DFT results

According to r2SCAN meta-GGA, ordered In0.25Al0.5Ga0.25As0.75Sb0.25 [P1] (P1 order with 58% unlike pairs) has a mh* (harmonic average over directions) of 0.166 mₑ and a relative energy vs. the Cm ordering with 54% heteroatomic pairs of 0.591 meV per atom.
According to r2SCAN+rVV10, the tantalum platinum telluride TaPtTe4 [P2/m] has a density of states N(E) averaged over approximately EF ± 0.2 eV of 0.565 states/eV per atom.
According to DFT (PBEsol), zinc-blende ZnS [F-43m] (+2% biaxial strain in the (111) plane) has an E(ε) − E(0) of 7.020 meV per atom.
At the DFT (PBE) level, barium iron niobate [Amm2] (-0.8% biaxial strain in the (001) plane) shows a unit cell dimension a of 8.354 Å, a lattice parameter b of 5.660 Å, a unit-cell parameter c of 5.726 Å, a density of 6.370 g/cm³, an average distance from each atom to its closest neighbor of 2.152 Å and a smallest first-neighbour distance of niobium of 1.969 Å.
According to DFT (PBE), a two-dimensional crystal of zirconium disulfide (-2% biaxial strain in its plane) (remark: without LO-TO splitting) has a top zone-centre optical mode of 349 cm⁻¹.
At the DFT (PBEsol) level, the scandium silver carbide ScAg3C [Pm-3m] shows an enthalpy of formation of 0.55 eV/atom.
At the DFT-LDA level, the Co-Ni-Cu compound CoNi2Cu [I-4m2] shows a magnetic moment per atom of 0.69 μB/atom.
Experiment gives ZnSe (P63mc) a density of 5.26 g/cm³ (wurtzite, 300 K) and a = 3.98, c = 6.53 Å (wurtzite). According to DFT (PBEsol), wurtzite ZnSe [P63mc] has a density of 5.358 g/cm³, an average distance from each atom to its closest neighbor of 2.439 Å, a unit cell dimension a of 3.977 Å, a unit-cell parameter c of 6.533 Å and an average Zn-site bond length (4 nearest neighbors) of 2.440 Å.
At the DFT (PBE) level, BaCuGaP2 [I-4m2] (-0.5% uniaxial strain along [100]) (remark: doubtful) shows a density of states N(E) averaged over approximately EF ± 0.2 eV of 0.101 states/eV per atom.
According to PBE+D3(BJ), Al2Sn [I4/mmm] (on the lattice of Al2Pb) has a calculated band gap of 0.00 eV.
According to DFT (PBEsol), Cd4Se3Te [P3m1] (-1.5% uniaxial strain along [0001]) has an E(ε) − E(0) of 1.136 meV per atom and a uniaxial normal stress (compression negative) of -0.823 GPa.
According to PET-OMAD-S (machine-learned potential), α-molybdenum diboride [P6/mmm] (-3% biaxial strain in the (0001) plane, other dimensions held) has an E(ε) − E(0) of 32.16 meV per atom and a mean biaxial stress (tension positive) of -21.89 GPa.
According to PET-OMAD-S (machine-learned potential), ordered Al1.5Ga1.5N2P [Amm2] (remark: doubtful: it includes the strain energy of another functional's geometry) has an enthalpy of formation of -0.34 eV/atom.
Measurements on unstrained TiO2 (anatase, I41/amd) find a static permittivity of 31 (298 K, at 1 MHz). At the DFT (PBE) level, titanium dioxide (anatase) (+1% uniaxial strain along [110]) shows a static relative permittivity of 64.6.
At the r2SCAN meta-GGA level, the hafnium tungsten tantalum silicide HfW2TaSi4 [Pm] shows an average Ta-site bond length (7 nearest neighbors) of 2.669 Å.
According to GFN1-xTB (tight binding), GaAl2PAs2 [P3m1] (-1.2% biaxial strain in the (0001) plane) has a volume of 21.7 Å3/atom.
At the DFT (PBE) level, Sn3Ge4Si5 [P3m1] (-1% biaxial strain in the (0001) plane) shows a volume of 24.9 Å3/atom.
At the DFT (PBEsol) level, the zinc cadmium lead oxide Zn2CdPbO4 [P4mm] (remark: doubtful: it includes the strain energy of another functional's geometry) shows an enthalpy of formation of -0.93 eV/atom.
According to DFT (PBE), InGaAl2N4 [Cm] (+1.5% uniaxial strain along [001]) has a volume of 12.3 Å3/atom.
At the DFT-LDA level, AlBAs2 [P-3m1] shows an enthalpy of formation of 0.17 eV/atom.
According to DFT-LDA, Cd5ZnTe6 [P3m1] (+2.25% biaxial strain in the (11-20) plane) has a conduction-band effective mass of 0.05 mₑ.
At the PET-OMat-S (machine-learned potential) level, NbSi2C3 [I-4m2] shows a single-crystal elastic constant C44 of 38.34 GPa, an isotropic Poisson ratio (VRH) of 0.351, a longitudinal acoustic velocity (polycrystalline average) of 7.959 km/s, a polycrystalline transverse sound velocity of 3.815 km/s and a Debye temperature from elastic wave velocities of 561.2 K.
According to DFT (PBEsol), the magnesium copper manganese oxide MgCuMn4O8 [F-43m] has a volume of 9.7 Å3/atom.
At the r2SCAN meta-GGA level, the Th-Ga compound ThGa2 [P6/mmm] (+0.75% biaxial strain in the (0001) plane) shows a density of states N(E) averaged over approximately EF ± 0.2 eV of 0.232 states/eV per atom, a mean magnitude of the group velocity on the Fermi surface of 4.715 10⁵ m/s, an E(ε) − E(0) of 1.314 meV per atom and a mean biaxial stress (tension positive) of 1.337 GPa.